formula & symmetry & case & theory & remark & phonon-limited resistivity at 300 K [μΩ cm] & experimental value \\
\hline
ScZrAl4 & F-43m & - & r2SCAN & - & 16.7 & - \\
orthorhombic Ca$_2$GeAl & Cmcm & - & PBEsol & - & 33.5 & - \\
orthorhombic Ti$_3$GaAl$_2$ & Cmmm & - & r2SCAN & - & 17.3 & - \\
tetragonal Y$_4$Sn$_2$N & I4/mmm & - & PBEsol & - & 109.4 & - \\
tetragonal Zr$_2$AgCu & P4mm & lattice parameters set to Ti$_2$AgCu values & PBEsol & - & 12.4 & - \\
hexagonal Ti$_3$C$_2$P & P6$_3$/mmc & - & r2SCAN & - & 23.4 & - \\
cubic AgCuSi & F$\bar{4}$3m & - & r2SCAN & - & 7.0 & - \\
HfCuGeSi & P4/nmm & - & r2SCAN & - & 19.4 & - \\
Ni3Si & Pm-3m & - & PBEsol & doubtful & 35.1 & resistivity 93 μΩ cm (293 K) \\
tetragonal Ba$_2$AuSb & P4/mmm & - & PBEsol & - & 70.0 & - \\
hexagonal Hf$_3$ZrC$_4$ & P$\bar{6}$m2 & - & r2SCAN & - & 16.6 & - \\
tetragonal SrCd$_2$Ge$_2$ & I4/mmm & - & PBEsol & doubtful & 46.6 & - \\
hexagonal Nb$_5$C$_2$N$_3$ & P$\bar{6}$m2 & - & r2SCAN & - & 22.5 & - \\
CaMg6Sc & P-6m2 & - & PBEsol & - & 19.8 & - \\
tetragonal BaSrCa$_2$Pt & P4/mmm & - & r2SCAN & - & 37.1 & - \\
orthorhombic IrAg$_3$ & Cmmm & - & PBEsol & - & 14.5 & - \\